Calculated properties

| formula | space group | system | method | remark | result |
|---|---|---|---|---|---|
| A15 Nb3Pt | Pm-3n | neutral Pt-on-Nb antisite, 32-atom cell | PBEsol | - | avg. 1NN radial relaxation around the defect (+ outward, − inward) -0.005 Å; largest displacement of a host atom 0.086 Å |
| V₃C₂F | P-4m2 | Sn substituting for vanadium (4-fold site), 16.7% Sn doping | LDA | - | mean density of states in a window of roughly ±0.4 eV centred on EF 0.794 states/eV per atom; spin polarization near the Fermi level 21.14 %; net magnetic moment of the simulation cell (spin only) 2.664 μ_B; largest local spin magnetic moment μ_spin 0.941 μ_B |
| (111)-oriented fluorite CaF₂ surface | - | slab thickness = 9.2 Å | LDA | - | ⟨dNN⟩ 2.294 Å; height difference between the highest and lowest nuclei in the film 7.678 Å; minimum interatomic distance 2.289 Å |
| ordered W₀.₇₅Mo₀.₂₅B₂ | P3m1 | O substituting for B (site 6 of 8), 12.5% O doping | PBE | doubtful | c lattice constant 15.84 Å; volumetric strain based on volume per atom 13.08 % |
| HfSTe | - | 2D form | CHGNet 0.3.0 (machine-learned potential) | - | mean in-plane stiffness (2D Young's modulus) 27.63 N/m |
| C | - | substitutional B impurity in a sheet, with 3.12% boron and +2% equibiaxial strain in the sheet plane | PBEsol | doubtful: the moment doesn't fit the electron count, so bands are partly filled on this k-mesh | computed E_gap (HOMO-LUMO) 0.000 eV |
| ScAlO3 | R3c | (11-20) surface, 5.1 Å film | r2SCAN0 | - | electron affinity (EA) 1.50 eV |
| alpha-quartz SiO₂ | - | N substituting for O, 16.7% N doping | PBEsol | - | net magnetic moment of the simulation cell (spin only) 1 μ_B |
| ZrWC₂ | P-6m2 | - | MACE-MPA-0 (machine-learned potential) | - | formation energy -0.44 eV per atom |
| Ni₂PClBr₂ | Pmm2 | 2D form, layer count 2 | PBE+D3(BJ) | - | ⟨dNN⟩ 2.343 Å; thickness excluding van der Waals radii 12.76 Å; mean interlayer distance 7.495 Å |
| Ca₂Y₂CAs₂ | P-6m2 | - | PET-OMat-S (machine-learned potential) | - | min. optical phonon freq. at Γ (imag. as negative) 74.57 1/cm |
| HfZrCN | P4/mmm | neutral B interstitial defect, vs. pure elements, 32 atoms/cell | PET-MAD-S 1.6 (machine-learned potential) | - | E_form 4.23 eV |
| Cs2SiCl2F4 | I4/mmm | - | PBEsol | - | effective mass of electrons 0.50 m_e |
| (010)-oriented VNbO₄ surface | P2₁/c | slab thickness = 7.1 Å | r2SCAN+D3(BJ) | - | net magnetization 0.33 μB/atom |
| Y₂GaAlO₆ | R3 | - | PBEsol | - | computed widest DOS gap near the Fermi level EF 4.403 eV; computed E_gap (HOMO-LUMO) 4.403 eV |
| LiAgBi2I8 | C2/m | - | r²SCAN | - | mean interatomic distance between silver and its 6 nearest neighbouring atoms 3.089 Å; mean interatomic distance between lithium and its 6 nearest neighbouring atoms 3.039 Å |